First-principles data

r2SCAN+rVV10 run on MnPt2Se6 (C2/m), ferromagnetically ordered finished: enthalpy of formation = -0.5 eV/atom
N12 run on Y3CoAl3Si2 (P-62m), +4.5% shear strain between [0001] and [1-100] finished: theoretical electronic band gap = 0.0 eV